First-principles data

formula	symmetry	system	theory	remark	result
orthorhombic Si₂N₂O	-	Asᵢ diffusion, q = -1	HSE06	-	migration barrier (along [0 0 1]) 0.77 eV
HfMoN2	Pnma	dilute O solute on N's site	r²SCAN	with a chemical potential of -1.09 eV for the replaced atom	heat of solution from its element -2.38 eV